Simulation summary

Within vdW-DF2, HNEtMe adsorbed on bare cubic TaN(100), distorted (0.65 intact molecules per nm²) (remark: the thin slab distorts; the surface is metastable, as it has a lower form) is found to have a d_min(N_ads-Ta_surf) of 2.45 Å.